First-principles data

* AuAl2 (space group Fm-3m), fluorite-type structure, in tension along [111], other stresses relaxed: r²SCAN separation of the gold–aluminum neighbours most extended by the load at 0% applied tensile strain 2.600 Å, separation of the gold–aluminum neighbours most extended by the load at 1% applied tensile strain 2.612 Å, separation of the gold–aluminum neighbours most extended by the load at 2.5% applied tensile strain 2.629 Å, separation of the gold–aluminum neighbours most extended by the load at 5% applied tensile strain 2.665 Å, separation of the gold–aluminum neighbours most extended by the load at 7.5% applied tensile strain 2.706 Å, separation of the gold–aluminum neighbours most extended by the load at 10% applied tensile strain 2.749 Å